DFT results

Calculations on a complex of an interstitial H atom and O-site N (H$_\text{i}$–N$_\text{O}$) in baddeleyite-type HfO$_2$ (on the O site with 3 Hf neighbours at a mean 2.08 Å, net spin 1 μB at charge +3 and 0 μB at charge +2, in a metastable form at charge +3) with HISS (remark: it has rearranged away from the named sites; one charge is never the lowest (negative U); the pair isn't bound at some charges; such values missed their lab check) yield a reorganisation energy λ for q = +3, starting at the q = +2 equilibrium geometry of 1.45 eV, a Huang–Rhys factor on the q = +3 potential energy surface, starting from the q = +2 structure of 34, an effective phonon energy at charge +3, +3/+2 configuration coordinate of 38 meV, a reorganisation energy λ for q = +2, starting at the q = +3 equilibrium geometry of 1.61 eV, a Huang–Rhys factor on the q = +2 potential energy surface, starting from the q = +3 structure of 38 and an effective phonon energy at charge +2, +3/+2 configuration coordinate of 38 meV.
With B2GP-PLYP-D3(BJ)//ωB97X-D3(BJ), we obtain for the gas-phase ion-pair formation e⁻ + GeH2Et → GeHEt⁺ + H⁻ + e⁻ (remark: not checked against measurements) a thermodynamic threshold (T = 0 K) of 9.95 eV.
With r²SCAN molecular dynamics, we obtain for one impact of a neutral 15 eV Ar atom on rearranged form of amorphous SiO2 with F (incident along the normal, aimed at a point 0.1 Å from the highest Si atom, on a line that passes 0.89 Å from F 0.8 Å above the top and 0.10 Å from Si 0.4 Å below the top, slab at 0 K, depths below the host's highest atom, negative above it) (remark: the total energy wasn't well conserved; one trajectory, not a mean; a learned potential made the glass) a slab kinetic energy at 89.9 fs of 4.58 eV, a slab kinetic energy at 110.9 fs of 4.87 eV, a slab kinetic energy at 151.5 fs of 5.15 eV and a slab kinetic energy at 274.3 fs of 5.23 eV.
With PBEsol on r²SCAN geometries, we obtain for an added Na atom in a-TeO$_2$ (Fermi level at mid-gap) (remark: not checked against measurements; a learned potential made the glass) a q of the most stable charge state of 1 e.
Calculations on atomic F adsorbed on bare Ge(111), with adatoms and rest atoms (2×2) (coverage 0.60 per nm²) with HSE06-D3//r²SCAN+rVV10 (remark: the same calculation in r2SCAN+rVV10 missed its lab check; the gap nearly closes, so it's sensitive to the cell and method) yield an E$_{ad}$ (negative values indicate attraction to the surface) of -4.31 eV and an E$_{ads}$ (vs. ½ F$_2$) of -3.53 eV.
Calculations on an F atom (bonded to Zr; accepting an H bond from O; one of 3 alike) of intact adsorbed ZrF4 on hydroxylated α-Al$_2$O$_3$(0001) (15.3 bridging OH/nm²) (coverage 0.73 per nm²) with r²SCAN+rVV10 yield a d(F–Zr) of 1.97 Å, a H···A contact length of the accepted hydrogen bond (D = O) of 1.77 Å and a height above the topmost non-hydrogen atom of the adsorbate-free surface of 2.1 Å.
With PBE0-D3(BJ)//ωB97X-D3(BJ), we obtain for the electron-induced dipolar dissociation of gaseous IrOF$_3$ into F⁻ and IrOF$_2$⁺ (remark: not checked against measurements) a thermodynamic threshold (T = 0 K) of 10.10 eV.
With PBEsol on HSE06 geometries, we obtain for interstitial Au in beta-Si3N4 (P63/m) (charge -2, spin 1/2, about Cs symmetry, nucleus: Si with 4 N at 1.68 to 1.74 Å, 5.54 Å from the atom with the most spin) (remark: this charge is never the stable one) a Voronoi spin population of the atom of 0.005 electrons.
Calculations on the reaction Hf(NMe2)4 → C8H23HfN4* + H* (by C-H scission; Hf(NMe2)4 = tetrakis(dimethylamido)hafnium) at a full inhibitor layer of ethanethiol (bound by EtSH → C2H5S* + ½ H2; 6.1 per nm²), less one molecule per cell, on clean Cu(111) surface (1.48 nm² cell, gas at 10 Pa) with transition-state theory on optB88-vdW//r²SCAN+rVV10 (remark: not checked against measurements; a product has no bond to the surface, and might desorb; an unconfirmed saddle; with estimated vibrations) yield a log k$_b$ (base 10, backward reaction, s⁻¹) at 250 °C of 9.0.
Calculations on a Ga atom (bonded to 4 O; 3.24 Å from the defect) at interstitial H (charge -1; as H on metal; nearest metals Ga at 1.7 Å, Zn at 1.8 Å, Zn at 2.6 Å, In at 3.0 Å and Ga at 3.1 Å) in amorphous InGaZnO$_4$ generated with a cooling rate of 270 K/ps with LAK on r²SCAN geometries (remark: such values missed their lab check; a learned potential made the glass; usually not the lowest form at this charge) yield a C_Q(⁷¹Ga) of 25.4 MHz.
Calculations on an isolated pair of neutral Os atoms (lowest electronic state found, relative to the separate atoms) with scalar-relativistic Hartree-Fock (remark: not checked against measurements; lacks spin-orbit coupling, which matters here) yield an interatomic potential at 1.1 Å of 178.4 eV, an interatomic potential at 1.2 Å of 108.9 eV, an interatomic potential at 1.3 Å of 66.54 eV, an interatomic potential at 1.4 Å of 40.32 eV, an interatomic potential at 1.5 Å of 24.54 eV and an interatomic potential at 1.6 Å of 15.20 eV.
Calculations on Rh2As (Fm-3m) ((110) top surface, current in that plane and perpendicular to [1-10], single crystal with fully diffuse surfaces) with r²SCAN + a Boltzmann size-effect model (remark: not checked against measurements; its bulk resistivity comes from a calculation that missed its lab check) yield a ρ$_{film}$ (5 nm, 295 K) of 12.2 μΩ·cm, a ρ$_{film}$ (10 nm, 295 K) of 8.76 μΩ·cm and a ρ$_{film}$ (20 nm, 295 K) of 6.75 μΩ·cm.
With rev-vdW-DF2//r²SCAN+rVV10, we obtain for the etch reaction InF3(s) + pyridine(g) → InF3(py)(g) (py = pyridine) of bulk InF3 (R-3c) (remark: only r2SCAN+rVV10 has a lab check's verdict) an overall reaction energy, normalized per atom removed of 1.41 eV.
Calculations on the gas-phase reaction NbEt5 → NbHEt4 + C2H4 with ωB97M-V (remark: not checked against measurements; the saddle lies below the separated products) yield a single-step barrier height in enthalpy at 298 K of 99.2 kJ/mol, a G$_{TS}$ − G$_{reactants}$ at 298 K and 1 bar, single step of 105 kJ/mol, a G$_{TS}$ − G$_{reactants}$ at 500 K and 1 bar, single step of 108 kJ/mol, a G$_{TS}$ − G$_{reactants}$ at 700 K and 1 bar, single step of 112 kJ/mol and a ΔS^‡ for one step at 298 K, 1 bar of -19 J/(mol K).
With transition-state theory on rev-vdW-DF2//r²SCAN+rVV10, we obtain for the reaction HfCp(NMe2)3 → C11H22HfN3* + H* (by C-H scission; HfCp(NMe2)3 = (cyclopentadienyl)tris(dimethylamido)hafnium) at a full inhibitor layer of N,N-dimethylaniline (bound by PhNMe2 → C8H10N* + ½ H2; 1.9 per nm²) on bare Ru(0001) (1.57 nm² cell, gas at 10 Pa) (remark: not checked against measurements; a product has no bond to the surface, and might desorb; with estimated vibrations) a log k$_b$ (base 10, backward reaction, s⁻¹) at 250 °C of 8.0.
Calculations on O-site Cl (Cl$_\text{O}$) in Y$_3$Al$_5$O$_{12}$ garnet with r²SCAN (remark: this charge state isn't settled) yield a Cl–Al nearest-neighbour bond length for charge 0 of 2.15 Å and an off-center displacement of Cl (charge state 0) of 0.21 Å.